- CoCu in R-3m, (10-11) surface, 6.4 Å film: GGA-PBEsol density of states within about 0.2 eV of the Fermi level 0.836 states/eV per atom, spin polarisation near the Fermi level -59.12 %, largest spin moment on one atom 1.689 μB